Simulation summary

SCAN predicts that monoclinic sodium hydroxide (remark: doubtful: it includes the strain energy of another functional's geometry) has an energy of formation of -1.5 eV per atom. Measurements on NaOH (Cmcm) find a formation enthalpy of -425.8 kJ/mol (298 K).
PBE predicts that C$_{2}$Hf$_{5}$N$_{3}$ in C2/m, monoclinic (remark: doubtful: it includes the strain energy of another functional's geometry) has an energy of formation of -1.6 eV per atom.
HSE06+D3(BJ) gives a two-dimensional crystal of Bi$_{4}$InSbTe$_{9}$ in Cm, monoclinic (2 monolayers) (remark: doubtful) an ionization potential of 5.3 eV.
AM05 predicts that a (010) slab of MoNb in Cmmm, orthorhombic (13.8-Å-thick slab) has a work function of 4.2 eV.